Calculated properties

Within DFT-r2SCAN, hexagonal InN (P6_3mc) (wurtzite-type, stretched along [2-1-10] with transverse and shear stresses relaxed to zero) is found to have an In-N bond length (most elongated bond of this type) under a tensile strain of 12.5% of 2.229 Å, an In-N bond length (most elongated bond of this type) under a tensile strain of 15% of 2.247 Å, an In-N bond length (most elongated bond of this type) under a tensile strain of 17.5% of 2.264 Å, an In-N bond length (most elongated bond of this type) under a tensile strain of 18.7% of 2.267 Å and an In-N bond length (most elongated bond of this type) under a tensile strain of 20% of 2.271 Å.